Crystal  Space group  System  Functional  Remark  Result
CH2C(O)CHCC* → CH2CCHCC* + O* on the Sc/Si-terminated ScSi(010) surface (lattice constants c < a < b)  -  -  harmonic transition-state theory on optB88-vdW//rev-vdW-DF2  the same calculation in rev-vdW-DF2 missed its lab check on barriers  log₁₀ of the forward rate constant kf (s⁻¹) at 200 °C -0.9; log₁₀ of the forward rate constant kf (s⁻¹) at 300 °C 1.6; log₁₀ of the forward rate constant kf (s⁻¹) at 400 °C 3.3
amorphous InGaZnO4 of low density (4.75 g/cm³)  -  O atom (bonded to 2 In and 1 Ga; 3.77 Å from the defect) at an O vacancy holding one H (charge -1; as H on metal; the missing O was bonded to 2 In and 1 Zn; nearest metals Zn at 1.8 Å, In at 2.3 Å, In at 2.3 Å, Ga at 3.2 Å and Ga at 3.7 Å)  LAK on r2SCAN geometries  such values missed their lab check; a learned potential made the glass; metals trap two of the electrons, and in HSE06 such forms are almost never as stable as charge +1  electric quadrupole coupling constant C_Q of the O-17 nucleus 4.45 MHz
clean (0001) facet of Ru  -  bis(ethylcyclopentadienyl)ruthenium adsorbed on a full inhibitor layer of chlorotrimethylsilane (bound by SiMe3Cl → SiC3H8Cl* + ½ H2; 1.9 per nm²), 1.57 nm² slab cell, gas phase at 10 Pa  transition-state theory on rev-vdW-DF2//r2SCAN+rVV10  not checked against measurements; with estimated vibrations  log10 of the equilibrium fractional coverage of the molecular (non-dissociated) precursor state at 250 °C, ignoring its reactions -3.3
wurtzite Al0.75Sc0.25N with Y on 8.33% of the cation sites  -  (0001) film at +3% biaxial strain, one quasi-random Al32Sc12Y4N48 cell, uniform polarization reversal through the layered hexagonal structure  r2SCAN  not checked against measurements  polarization switching barrier 120.6 meV per formula unit; end-point energy difference of the switching path (final minus initial) at fixed dopant arrangement 12.6 meV per formula unit
Ti-site W in amorphous Ti38B25N37  -  average over sites  r2SCAN  a learned potential made the glass  Bader charge of W 1.34 e; atoms-in-molecules (AIM) volume of W 13.8 Å^3; magnetic moment of W 0.0 Bohr magnetons; minimum interatomic distance to W 2.04 Å
breaking of the In-O bond in a cluster model of In2O3, InF2(H2O)-OIn(OH)2(H2O), on reaction with F⁻ in the aqueous phase  -  3 additional explicit waters, etchant concentration 1 mol/L, via initial coordination of the entering group to the metal  r2SCAN-D4/SMD//B3LYP-D4  this method missed its lab check; the change with temperature is unreliable; the metal has fewer neighbors than in many solids, so may react far more easily than its film; the metal may hold too few waters; ωB97M-V's barriers on metals are below measured ones; forms with a further bridge, which can be much lower, were left out  log₁₀(k_TST/s⁻¹) per bond (80 °C, [etchant] = 1 M) 5.1
the reaction SiH3CH3* → SiH2CH3* + H* on Si-terminated TaSi2(10-12)  -  -  r2SCAN+rVV10//rev-vdW-DF2  the same calculation in rev-vdW-DF2 missed its lab check; a reactant or product has no intact minimum  apparent activation energy relative to the gas-phase reactant -0.84 eV
surface reaction BF(ads) → B(ads) + F(ads) on Mo(111)  -  -  harmonic transition-state theory on r2SCAN+rVV10//rev-vdW-DF2  the same calculation in rev-vdW-DF2 missed its lab check on barriers  log₁₀ of the forward rate constant kf (s⁻¹) at 200 °C 4.9; log₁₀ of the forward rate constant kf (s⁻¹) at 300 °C 6.1; log₁₀ of the forward rate constant kf (s⁻¹) at 400 °C 7.0; log10 of the reverse rate coefficient in s⁻¹ per surface site at 300 °C, for unit coverages of the reacting species 4.5
disilicon dinitride oxide (Si2N2O)  Cmc2_1  Ni at the Si position, energetically preferred configuration in each charge state  DD-r2SCAN  the spin is unsure; not checked against measurements  acceptor ionization energy (0/-) 1.94 eV; d(ET − EV)/dp, 0/-1 level 13 meV/GPa; pressure coefficient of the depth of the (0/-1) charge transition level below the conduction band edge 51 meV/GPa
Si(001)-(2×1):Cl surface  -  band of the antisymmetric Si-Cl stretch of Cl bonded to Si (2 modes per cell) at the reacting site after the step SiCl2(g) + Cl* → SiCl3* (at a surface Ge atom next to Ge), 2.4 nm² surface cell  rev-vdW-DF2  the product may have lower forms  mean internuclear distance r of the bonds taking part in the stretch 2.047 Å
β-phase Si3N4(0001) with 6.0 NH2 and 6.0 NH per nm² and 0.7 HCl per nm² adsorbed on it  -  reaction HCl(g) → HCl(surface, split or whole), 1.50 nm² supercell  RPBE//r2SCAN+rVV10  not checked against measurements  average ΔE of reaction over the coverage range from zero to the present coverage -0.48 eV
oxygen vacancy in amorphous indium–gallium–zinc oxide (In:Ga:Zn atomic ratio 3:2:1)  -  sample #8, 174 atoms  HSE06  a learned potential made the glass; not checked against measurements  percolation barrier for migration, referenced to the deepest site, charge +2 1.37 eV
glassy Ga2O3  -  O atom (bonded to 3 Ga; to 4 Ga without the defect; 3.63 Å from the defect) at interstitial H (charge +1; as a hydroxyl; nearest metals Ga at 2.4 Å, Ga at 2.5 Å, Ga at 3.0 Å, Ga at 3.3 Å and Ga at 3.4 Å)  r2SCAN  not checked against measurements; a learned potential made the glass; without the cell's charged background, about 0.2 eV higher per unit of positive charge; with the core hole its sign may differ  initial-state chemical shift of the O 1s binding energy from its mean in the defect-free film 0.48 eV; change in the atom's initial-state O 1s binding energy on introducing the defect -0.06 eV
4H-SiC  P63mc  Cl on C's site next to interstitial H, 4H polytype, charge +1, spin 1/2, on the quasi-cubic site of C, about C1 symmetry, nucleus: C with 4 Si at 1.86 to 1.89 Å, 4.36 Å from the atom with the most spin  DD-PBE0 on HSE06 geometries  -  A_iso(¹³C) 45.6 MHz; axial component b of the carbon-13 hyperfine tensor (A∥ = a + 2b) 0.97 MHz; N↑ − N↓ in the atom's Voronoi cell 0.016 electrons
elementary step cyclo[C(C)CHCHCHCH]* → cyclo[C(C)CCHCHCH]* + H* on the Ir(211) surface  -  -  RPBE//rev-vdW-DF2  not checked against measurements  ΔE_rxn (species adsorbed separately) -0.03 eV
TiSi(210) surface reaction CH3CH* → CH2CH* + H* (Si-terminated slab, cell edges b < c < a)  -  -  rev-vdW-DF2  not checked against measurements  ΔE_rxn (species adsorbed separately) 0.40 eV
α-cristobalite SiO2 (101) with silanol number αOH = 4.9 nm⁻² (single silanols)  -  C atom (in C2H7HfO2; bonded to 3 H and O; one of 2 alike) of the adsorbed product of the step O-Hf(OMe)3* → O-HfH(OMe)2* + H2C=O (earlier: Hf(OMe)4 monomer binds at O-H and loses OMe as MeOH), surface coverage 0.61 nm⁻²  HSE06 ΔSCF on r2SCAN+rVV10 geometries  not checked against measurements; the product may have lower forms  C 1s binding energy shift relative to C bonded to 3 H and O in gas-phase Hf(OMe)4 -0.16 eV
gas-phase dissociation SiF3(NEtMe) → SiF2(NEtMe) + F  -  -  ωB97M-V//ωB97X-D3(BJ)  not checked against measurements  bond strength (BDE, 0 K) 7.01 eV
isolated neutral C–Hf diatomic system  -  lowest electronic state found, relative to the separated-atom limit  scalar-relativistic ωB97M-V  not checked against measurements  V(r = 0.5 Å) 657.5 eV; V(r = 0.6 Å) 366.1 eV; V(r = 0.7 Å) 209.7 eV
otherwise hydrogen-terminated Si(110) surface  -  reaction SiCl2(g) → SiCl2* (addition to dangling bonds; the Si atom bridges the two sites) at two bonded surface atoms (bare Ge and bare Ge), 1.25 nm² supercell  r2SCAN+rVV10  not checked against measurements  E(product) − E(separated reactants) -1.95 eV
Si (Fd-3m) with Ga on 1.85% of the Si sites (9.2×10²⁰ cm⁻³)  -  periodic array of neutral dopants, at the undoped r2SCAN lattice, no spin-orbit coupling  TASK on r2SCAN geometries  the same calculation in HSE06 missed its lab check  free-hole optical mass m_opt 0.341 m₀; ωp (unscreened) 1.93 eV
C at the coherent twin boundary of a Σ3 (111)[1-10] symmetric tilt bicrystal of fcc Cu  -  GB solute coverage = 1.51 atoms nm⁻²  PBEsol  the same calculation in r2SCAN missed its lab check; the solute's site lies off the boundary plane  minimum segregation energy over all sites, relative to the most stable bulk Cu site (negative if bound) -0.04 eV
gaseous AlHI  -  name: hydridoiodoaluminium  binary-encounter-Bethe (BEB) theory on Hartree-Fock orbitals with an ωB97M-V threshold  not checked against measurements  total electron ionization (EI) cross-section maximum 9.49 Å²; peak position of the electron-impact ionization cross section 50 eV
gas-phase reaction NH3 + cyclo[OSiH2OSiH2OSiH2] → NH2SiH2OSiH2OSiH2OH  -  second reactant: a molecular model of a siloxane ring of three Si; surface modeled: silica  ωB97X-D3(BJ)  -  product Hirshfeld net charge on the reaction-site Si 0.47 e
oxygen vacancy in amorphous indium–gallium–zinc oxide (In:Ga:Zn atomic ratio 4:2:3)  -  sample #3, 168 atoms  DD-PBE0 + transition-state theory with r2SCAN prefactors  a learned potential made the glass; not checked against measurements; corrected for the glass's own relaxation  log10 D (cm²/s) at 100 °C, q = +2 -23.1; log10 D (cm²/s) at 200 °C, q = +2 -18.5; log10 D (cm²/s) at 300 °C, q = +2 -15.4; log10 D (cm²/s) at 400 °C, q = +2 -13.2
dissociative ionization of gaseous As(NCO)3 by electron impact to give As(NCO)2 + NCO⁺ + 2 e⁻  -  -  r2SCAN-D4//ωB97X-D3(BJ)  not checked against measurements  thermochemical threshold Eth(0 K) 14.88 eV
clean (110) facet of W  -  reaction Hf(NEtMe)4 → C12H31HfN4* + H* (by C-H scission; Hf(NEtMe)4 = tetrakis(ethylmethylamido)hafnium) at a full inhibitor layer of ethanol (bound by EtOH → C2H5O* + ½ H2; 6.7 per nm²), less one molecule per cell,, 1.48 nm² slab cell, gas phase at 10 Pa  transition-state theory on r2SCAN+rVV10  not checked against measurements; the reference layer relaxed to a lower form; with estimated vibrations  Arrhenius activation energy for reaction from the adsorbed state (250 °C) 1.58 eV; log10 of the frequency factor for reaction of the adsorbed molecule in s⁻¹ at 250 °C 9.4; log10(k/s⁻¹) from the adsorbed state at 250 °C -5.8; log10 kr (reverse reaction, kr in s⁻¹) at 250 °C 3.4; log10 γ (γ = reaction probability per collision) at 250 °C -19.2
cubic zinc-blende GaN with 4.17% of the cations substituted by Zn and 4.17% by Ti  -  zero pressure, one Ga44Zn2Ti2N48 SQS  HSE06 on r2SCAN+rVV10 geometries  this method missed its lab check  calculated electronic band gap (counting any defect levels) 2.66 eV
substrate-free HfO2 film 6 cation layers thick, cut parallel to the (101) plane of the tetragonal P42/nmc crystal  -  indexed on a 3.6 × 3.6 × 5.2 Å cell, bare, doped with 1 N for O and 1 F for O per 45 Å² cell, dopants in the outermost cation layer  r2SCAN+rVV10  not checked against measurements; the doped film is only metastable  solution energy (taking up HF and NH3 and giving off H2O) 1.112 eV per N; change in vacuum-level discontinuity on dopant incorporation (surface near the dopants minus remote surface) -0.31 eV
polar o-HfO2 with 6.25% of the cations replaced by Ce  -  biaxially strained (-3%) (111) film, one Hf30Ce2O64 special quasi-random supercell, monodomain state, direction 1 the long axis and direction 3 the polar axis, with P measured from fluorite  LDA  not checked against measurements  stiffness matrix element C11 467 GPa; stiffness matrix element C22 431 GPa; stiffness matrix element C33 396 GPa; stiffness matrix element C23 157 GPa; stiffness matrix element C13 168 GPa; stiffness matrix element C12 209 GPa
h-BN  P63/mmc  F on N's site  r2SCAN+rVV10  -  unpaired electron count at charge +2 0.0; unpaired electron count at charge 0 0.0; unpaired electron count at charge -1 1; on-site magnetic moment of F in the -1 charge state, integrated over the PAW sphere 0.00 Bohr magnetons
reaction Ti(CH3)2Cp2(g) + Si2Cl6(g) + 7 H2(g) → TiSi2(s) + 6 C2H4(g) + 6 HCl(g)  -  -  RPBE//rev-vdW-DF2  this method missed its lab check, putting depositions too far uphill  electronic energy change of the reaction, ΔE 3.67 eV; thermodynamic driving force as ΔG of reaction at 200 °C, each gas at 1 bar 1.20 eV; thermodynamic driving force as ΔG of reaction at 300 °C, each gas at 1 bar 0.59 eV; thermodynamic driving force as ΔG of reaction at 400 °C, each gas at 1 bar 0.02 eV